Crystal, Symmetry, System, Functional, Result
SrLuScO4, Cmc21, -, r2SCAN, volume 13.3 Å³ per atom
Ti3CdB4, "R-3m, #166", compare: mixture, BEEF-vdW, formation energy in BEEF-vdW -0.789 eV per atom; spread of the formation energy over BEEF-vdW's ensemble 0.079 eV per atom; spread of the energy above the mixture of its competing phases 15 meV per atom; share of the ensemble in which it lies below the mixture of its competing phases 2 %
CaYS2, "R-3m, #166", -, r2SCAN+rVV10, density 3.71 g/cm³; energy above competing phases 17 meV/atom; cohesive energy 5.56 eV/atom; states at Fermi level 0.33 per eV per atom
Rb3Ga4AsBr12, "I23, #197", -, G0W0@r2SCAN, "calculated excess of the least direct gap over the band gap by G0W0, before the exciton 0.00 eV"
TiRuSn, "F-43m, #216", -, PBE, formation energy -0.20 eV per atom
AgNbMoO6, P21, gap: HSE06, the Bethe-Salpeter equation (on r2SCAN's bands), binding energy of the lowest singlet exciton by the Bethe-Salpeter equation 0.557 eV; height of the first bright exciton above the lowest singlet 165 meV; separation of the lowest singlet from the first that isn't dark 91 meV; total oscillator strength of the first bright exciton 0.36 per nm³; best-polarised oscillator strength of the first bright exciton 1.1 per nm³; height of the lowest singlet exciton above the lowest triplet 88.1 meV
Ta4N5, "I4/m, #87", -, r2SCAN, formation energy -1.27 eV per atom
YAgS2, "P-421m, #113", -, r2SCAN+rVV10, volume 21.6 Å³ per atom
ScTiN2, P4/mmm, -, r2SCAN, density 4.85 g/cm³; cohesive energy 6.60 eV/atom; states at Fermi level 0.28 per eV per atom
Pt2PbSb, P-6m2, -, r2SCAN, volume 21.6 Å³ per atom
SnGe2O5, "P-1, #2", -, HSE06, calculated band gap 3.12 eV
K2Zn, "Pnma, #62", -, "r2SCAN+rVV10, from the optical spectrum", plasma energy of the free electrons 3.23 eV